Computed values

monoclinic HfO₂, Mg-H pair (Mg_Hf–Hᵢ), spin state with total moment 1 μB for defect charge 0 and 0 μB for defect charge -1 | DD-r2SCAN (remark: one charge is never the lowest (negative U); the host also self-traps holes; from an extrapolated curve; such barriers missed their lab check, and real ones can be far lower) | classical capture barrier from the configuration-coordinate curves (hole capture at charge -1): 0.00 eV | Marcus capture barrier (hole capture at charge -1): 0.01 eV
tetragonal rutile SnO₂, Mg replacing Sn (MgSn), spin state with total moment 3 μB for defect charge +1 and 2 μB for defect charge 0 | DD-r2SCAN (remark: the same atoms are lower as another defect; the spin is unsure; from an extrapolated curve; such barriers missed their lab check, and real ones can be far lower) | classical capture barrier from the configuration-coordinate curves (electron capture at charge +1): 0.60 eV | Marcus capture barrier (electron capture at charge +1): 0.56 eV | classical capture barrier from the configuration-coordinate curves (hole capture at charge 0): 0.00 eV | Marcus capture barrier (hole capture at charge 0): 0.00 eV
α-Al₂O₃ in No. 167, Fe at an interstitial site (Feᵢ), spin state with total moment 3 μB for defect charge +1 and 2 μB for defect charge 0 | HISS (remark: such barriers missed their lab check, and real ones can be far lower) | classical capture barrier from the configuration-coordinate curves (electron capture at charge +1): 0.06 eV | Marcus capture barrier (electron capture at charge +1): 0.05 eV
InGaZnO₄ in No. 10, N-Sn pair (NO–SnIn), cation-ordered model, In site with 6 nearest-neighbour O averaging 2.19 Å, O site with 1 Ga and 3 In nearest neighbours averaging 2.15 Å, net spin moment 1 μB for charge +3 and 2 μB for charge +2, metastable structure for charge +2 | hybrid DFT (HSE06) (remark: it has rearranged away from the named sites; one charge is never the lowest (negative U); the pair isn't bound at some charges; one vibration describes it poorly; such barriers missed their lab check, and real ones can be far lower) | classical capture barrier from the configuration-coordinate curves (hole capture at charge +2): 0.71 eV
wurtzite AlN in P63mc, Al on N's site, net spin 2 μB at charge 0 and 1 μB at charge -1 | DFT (r2SCAN) (remark: from an extrapolated curve; such barriers missed their lab check, and real ones can be far lower) | classical capture barrier from the configuration-coordinate curves (electron capture at charge 0): 0.22 eV
c-In₂O₃, Mo-H pair (Mo_In–Hᵢ), at the In site with 6 O neighbors (average distance 2.19 Å), spin moment 1 μB in the +3 charge state and 2 μB in the +2 charge state | hybrid DFT (HSE06) (remark: the pair isn't bound at some charges; the host also self-traps holes; from an extrapolated curve; such barriers missed their lab check, and real ones can be far lower) | classical capture barrier from the configuration-coordinate curves (hole capture at charge +2): 0.28 eV | Marcus capture barrier (hole capture at charge +2): 0.21 eV
anatase (TiO₂), Bi replacing Ti (BiTi), spin state with total moment 0 μB for defect charge +1 and 1 μB for defect charge 0 | HISS (remark: one charge is never the lowest (negative U); the host also self-traps holes; such barriers missed their lab check, and real ones can be far lower) | classical capture barrier from the configuration-coordinate curves (hole capture at charge 0): 1.47 eV | Marcus capture barrier (hole capture at charge 0): 1.35 eV
m-ZrO₂, vanadium replacing Zr, spin state with total moment 1 μB for defect charge +2 and 0 μB for defect charge +1 | DD-r2SCAN (remark: the same atoms are lower as another defect; the host also self-traps holes; from an extrapolated curve; such barriers missed their lab check, and real ones can be far lower) | classical capture barrier from the configuration-coordinate curves (hole capture at charge +1): 0.03 eV | Marcus capture barrier (hole capture at charge +1): 0.03 eV
β-SiC, Pt replacing Si (PtSi), spin state with total moment 1 μB for defect charge +1 and 2 μB for defect charge 0 | HISS (remark: the spin is unsure; the carrier changes its orbital on the way; from an extrapolated curve; such barriers missed their lab check, and real ones can be far lower) | classical capture barrier from the configuration-coordinate curves (electron capture at charge +1): 0.72 eV | classical capture barrier from the configuration-coordinate curves (hole capture at charge 0): 0.97 eV
c-Si, In-Ni pair (In_Si–Niᵢ), spin magnetic moments of 1 and 0 μB in charge states 0 and -1, respectively, metastable in charge state -1 | DD-r2SCAN (remark: such barriers missed their lab check, and real ones can be far lower) | classical capture barrier from the configuration-coordinate curves (electron capture at charge 0): 0.62 eV | Marcus capture barrier (electron capture at charge 0): 0.35 eV | Marcus capture barrier (hole capture at charge -1): 1.17 eV
hexagonal La₂O₃, N replacing O (NO), spin state with total moment 0 μB for defect charge +5 and 1 μB for defect charge +4 | hybrid DFT (HSE06) (remark: an unsure charge correction; from an extrapolated curve; such barriers missed their lab check, and real ones can be far lower) | classical capture barrier from the configuration-coordinate curves (electron capture at charge +5): 1.37 eV
MgO in No. 225, Ge replacing Mg (GeMg), spin state with total moment 0 μB for defect charge +2 and 1 μB for defect charge +1 | DD-r2SCAN (remark: one charge is never the lowest (negative U); such barriers missed their lab check, and real ones can be far lower) | classical capture barrier from the configuration-coordinate curves (hole capture at charge +1): 1.86 eV
zinc-blende SiGe, Ir replacing Si (IrSi), atomically ordered alloy, net magnetization 1 μB/cell (q = 0), 0 μB/cell (q = -1) | DFT (r2SCAN) (remark: the same atoms are lower as another defect; the spin is unsure; the carrier changes its orbital on the way; such barriers missed their lab check, and real ones can be far lower) | classical capture barrier from the configuration-coordinate curves (electron capture at charge 0): 0.01 eV | Marcus capture barrier (electron capture at charge 0): 0.01 eV | Marcus capture barrier (hole capture at charge -1): 0.64 eV
HfZrO₄ in No. 7, S replacing O (SO), O site, 2 Hf + 2 Zr neighbours at a mean 2.19 Å, net moment 0 μB at charge +6 and 1 μB at charge +5 | hybrid DFT (HSE06) (remark: it has rearranged away from the named sites; one charge is never the lowest (negative U); an unsure charge correction; the carrier changes its orbital on the way; a lower structure may be missing; the host also self-traps holes; such barriers missed their lab check, and real ones can be far lower) | classical capture barrier from the configuration-coordinate curves (hole capture at charge +5): 0.05 eV | Marcus capture barrier (hole capture at charge +5): 0.13 eV
wurtzite GaN in No. 186, S-vacancy pair (SN–VN), spin state with total moment 1 μB for defect charge +1 and 0 μB for defect charge 0 | DD-r2SCAN (remark: such barriers missed their lab check, and real ones can be far lower) | classical capture barrier from the configuration-coordinate curves (electron capture at charge +1): 0.01 eV | Marcus capture barrier (electron capture at charge +1): 0.01 eV | classical capture barrier from the configuration-coordinate curves (hole capture at charge 0): 2.10 eV | Marcus capture barrier (hole capture at charge 0): 1.42 eV
2H-WSe₂, H at an interstitial site (Hᵢ), spin state with total moment 0 μB for defect charge +1 and 1 μB for defect charge 0 | HISS (remark: the carrier changes its orbital on the way; from an extrapolated curve; such barriers missed their lab check, and real ones can be far lower) | classical capture barrier from the configuration-coordinate curves (electron capture at charge +1): 0.01 eV
zinc-blende GaAs, Fe at an interstitial site (Feᵢ), spin magnetic moments of 4 and 3 μB in charge states +2 and +1, respectively, metastable in charge state +1 | HISS (remark: from an extrapolated curve; such barriers missed their lab check, and real ones can be far lower) | classical capture barrier from the configuration-coordinate curves (electron capture at charge +2): 1.85 eV | classical capture barrier from the configuration-coordinate curves (hole capture at charge +1): 0.13 eV
β-Si₃N₄, vacancy-H pair (V_N–Hᵢ), N site, CN = 3 (Si), d_avg = 1.74 Å, M = 1 μB (q = -1), 0 μB (q = -2), metastable at q = -1 | HISS (remark: one charge is never the lowest (negative U); such barriers missed their lab check, and real ones can be far lower) | classical capture barrier from the configuration-coordinate curves (electron capture at charge -1): 0.57 eV | Marcus capture barrier (electron capture at charge -1): 0.59 eV | Marcus capture barrier (hole capture at charge -2): 1.74 eV
alpha-quartz SiO2 in P3221, Zr on Si's site next to a vacancy of O, net spin 0 μB at charge +2 and 1 μB at charge +1, in a metastable form at charge +2 | DFT (r2SCAN) (remark: one charge is never the lowest (negative U); one vibration describes it poorly; such barriers missed their lab check, and real ones can be far lower) | classical capture barrier from the configuration-coordinate curves (hole capture at charge +1): 0.23 eV
zinc-blende InP in No. 216, Nb replacing In (NbIn), spin state with total moment 0 μB for defect charge +2 and 1 μB for defect charge +1 | hybrid DFT (HSE06) (remark: from an extrapolated curve; such barriers missed their lab check, and real ones can be far lower) | classical capture barrier from the configuration-coordinate curves (electron capture at charge +2): 1.35 eV
beta-Ga₂O₃, Hf-vacancy pair (HfGa–VGa), first Ga site 4-coordinate by O, mean 1.84 Å, second Ga site 4-coordinate by O, mean 1.84 Å, spin-only moments 2 μB (charge +2) and 1 μB (charge +1) | hybrid DFT (HSE06) (remark: one charge is never the lowest (negative U); the pair isn't bound at some charges; the carrier changes its orbital on the way; one vibration describes it poorly; from an extrapolated curve; such barriers missed their lab check, and real ones can be far lower) | classical capture barrier from the configuration-coordinate curves (electron capture at charge +2): 0.03 eV
cubic Sc₂O₃ in No. 206, Sc vacancy (VSc), at the Sc site with 6 O neighbors (average distance 2.12 Å), spin moment 1 μB in the 0 charge state and 0 μB in the -1 charge state | DD-r2SCAN (remark: one charge is never the lowest (negative U); from an extrapolated curve; such barriers missed their lab check, and real ones can be far lower) | classical capture barrier from the configuration-coordinate curves (hole capture at charge -1): 0.17 eV
rutile GeO₂ in No. 136, N replacing O (NO), spin magnetic moments of 1 and 0 μB in charge states +2 and +1, respectively, metastable in charge state +2 | DFT (r2SCAN) (remark: one charge is never the lowest (negative U); one charge would lose its carrier to a band; such barriers missed their lab check, and real ones can be far lower) | classical capture barrier from the configuration-coordinate curves (electron capture at charge +2): 0.12 eV
diamond-cubic Ge in Fd-3m, As on Ge's site next to C on Ge's site, net spin 0 μB at charge +1 and 1 μB at charge 0 | DD-r2SCAN (remark: a lower electronic state was found; the pair isn't bound at some charges; one vibration describes it poorly; from an extrapolated curve; such barriers missed their lab check, and real ones can be far lower) | classical capture barrier from the configuration-coordinate curves (electron capture at charge +1): 0.00 eV | Marcus capture barrier (electron capture at charge +1): 0.00 eV | Marcus capture barrier (hole capture at charge 0): 0.03 eV
cubic GaP, Ga vacancy (VGa), spin state with total moment 1 μB for defect charge -2 and 0 μB for defect charge -3 | hybrid DFT (HSE06) (remark: from an extrapolated curve; such barriers missed their lab check, and real ones can be far lower) | classical capture barrier from the configuration-coordinate curves (electron capture at charge -2): 0.55 eV | classical capture barrier from the configuration-coordinate curves (hole capture at charge -3): 1.50 eV
cubic Y2O3 in Ia-3, N on O's site, net spin 1 μB at charge +4 and 2 μB at charge +3, in a metastable form at charge +3 | HISS (remark: it has rearranged away from the named sites; one charge is never the lowest (negative U); a lower electronic state was found; the host also self-traps holes; such barriers missed their lab check, and real ones can be far lower) | classical capture barrier from the configuration-coordinate curves (hole capture at charge +3): 1.37 eV | Marcus capture barrier (hole capture at charge +3): 1.17 eV